Simulation summary

Calculations on monoclinic IrAlPdSiTe2 in P21/c with r²SCAN+rVV10 yield a theoretical bandgap of 0.51 eV.
Calculations on triclinic Ag31SbO16N16S8 in P1 with r²SCANh yield a total magnetic moment per atom of 0.00 μB/atom.
Calculations on a (111)-oriented cubic YLa3O6 surface in Ia-3 with the study of adsorption in HSE06 (starting from r²SCAN's structures) yield an energy of adsorption of OH from the Heyd–Scuseria–Ernzerhof (HSE06) functional of 1.00 eV.
With r²SCAN+rVV10, we obtain for tetragonal CuBS2 in P41212 a modulus of rigidity of 41 GPa and a modulus of elasticity of 110 GPa.
Calculations on monoclinic Pt4Co2Cr in C2/m with DFT-r2SCAN yield a modulus of rigidity of 102 GPa and a modulus of elasticity of 263 GPa.
With DFT-r2SCAN, we obtain for tetragonal TiCo2Si in P4/mmm a mean atomic volume of 11.9 Å³ per atom.
With DFT-HSE06, we obtain for tetragonal In6KSbAs4Te2 in P-4m2 a theoretical direct gap Eg^dir of 0.51 eV and a theoretical band gap including spin-orbit coupling of 0.34 eV.
Calculations on a (11-1)-oriented monoclinic Tl2GeO3 surface in C2/c with DFT-r2SCAN yield a surface energy per unit area of 0.24 J/m2.
With r²SCAN+rVV10, we obtain for a (111)-oriented triclinic K19InSnC11N22 surface in P1 a surface energy per unit area of 0.33 J/m2.
With DFT-r2SCAN, we obtain for cubic Ir7Ti4Ge6 in Im-3m a theoretical bandgap of 0.00 eV.
Calculations on monoclinic Sr5Si2N6 in C2/c with DFT-r2SCAN yield a ρ_calc of 4.45 g/cm³, an E_hull (compound itself excluded from the hull) of -57 meV per atom and a cohesive energy of 4.81 eV atom⁻¹.
With DFT-r2SCAN, we obtain for hexagonal CrCa3N3 in P63/m a formation energy from the elements of -1.06 eV atom⁻¹.
With r²SCAN+rVV10, we obtain for tetragonal GaMg2LiTe4 in I-4 a modulus of rigidity of 14 GPa and a modulus of elasticity of 37 GPa.
Calculations on the (001) surface of CaThSi2 in C2/c with DFT-r2SCAN yield a WF of 2.37 eV.
Calculations on tetragonal AgIrMn2 in P4/mmm with revTPSS yield a total magnetic moment per atom of 0.00 μB/atom.
With DFT-HSE06, we obtain for monoclinic BaRa2K2O4 in Cm a theoretical bandgap of 2.04 eV.
With r²SCAN+rVV10, we obtain for a (11-21)-oriented trigonal SnRh3Li2 surface in P-3m1 a WF of 3.80 eV.
Calculations on orthorhombic FeTeO3 in Pnma with r²SCAN+U yield a mean atomic volume of 12.6 Å³ per atom.
Calculations on orthorhombic MoTaAgS4 in Pmma with r²SCAN+rVV10 yield a mean atomic volume of 19.7 Å³ per atom.
With DFT-HSE06, we obtain for Au2GaAlO4 in P-3m1 a formation energy from the elements of -1.55 eV atom⁻¹.
Calculations on ZrSiSe in P4/nmm with r²SCAN+rVV10 yield a modulus of rigidity of 73 GPa and a modulus of elasticity of 179 GPa.
Calculations on a (2-12)-oriented triclinic PbAl3CdAs5 surface in P1 with DFT-r2SCAN yield a surface energy per unit area of 0.69 J/m2.
Calculations on monoclinic Ta2Te2O11 in C2/c with r²SCANh yield a total magnetic moment per atom of 0.00 μB/atom.
With DFT-r2SCAN, we obtain for orthorhombic TiAc2O5 in Pna21 a bulk modulus of 99 GPa.
With DFT-HSE06, we obtain for Mn2Fe(CN)6 in P-31m a theoretical bandgap of 4.89 eV.
Calculations on monoclinic ReW2CsTe3 in P21/m with r²SCAN+rVV10 yield a mean atomic volume of 28.9 Å³ per atom.
Calculations on trigonal BaRb2O2 in P-3m1 with r²SCAN+rVV10 yield a ρ_calc of 4.67 g/cm³, an E_hull (compound itself excluded from the hull) of 48 meV per atom and a cohesive energy of 3.68 eV atom⁻¹.
Calculations on monoclinic KBa5BiZn3Ge5O21 in P21 with DFT-r2SCAN yield a mean atomic volume of 16.6 Å³ per atom.
With DFT-r2SCAN, we obtain for a (105)-oriented tetragonal Pt7Ni2 surface in I4/mmm a surface energy per unit area of 1.90 J/m2.
Calculations on Ba3Ta2O8 in R-3m with DFT-r2SCAN yield a formation energy from the elements of -3.23 eV atom⁻¹.
With r²SCAN+rVV10, we obtain for a (001)-oriented monoclinic GaInS2 surface in C2/c an ionization potential (IP) of 5.85 eV.
With r²SCAN-L, we obtain for Mg4Ta6Mo6Zn2C9 in C2/m a ρ_calc of 9.03 g/cm³.